When Hf4Co4SnSb3 (P-43m, no. 215) is calculated with DFT (r2SCAN), the bulk modulus B is 150 GPa. We ran r²SCAN+rVV10 on Sc3Sb2S (P-3m1) and found that its bulk modulus B is 81 GPa.